First-principles data

compound & case & method & remark & result \\
\hline
a free-standing (-111) film of 6 cation layers cut from monoclinic (P21/c) HfO2 & bare, doped with 2 Al for Hf and 1 O vacancy per 44 Å² cell, dopants in the outermost cation layer & LDA on r²SCAN+rVV10 geometries & not checked against measurements & Al incorporation energy with corundum as the source and monoclinic HfO$_2$ as the sink 0.958 eV per Al; doping-induced change in the vacuum level difference (dopant-side surface minus opposite surface) 0.15 eV \\
m-ZrO$_2$ ($\bar{1}$11) slab in vacuum (P21/c, 6 cation layers) & bare, doped with 2 Al for Zr and 1 O vacancy per 44 Å² cell, dopants in the middle layers & PBEsol on r²SCAN+rVV10 geometries & not checked against measurements; the doped film is only metastable & Al incorporation energy with corundum as the source and monoclinic ZrO$_2$ as the sink 1.445 eV per Al; unsigned change in vacuum-level step relative to the undoped film 0.05 eV \\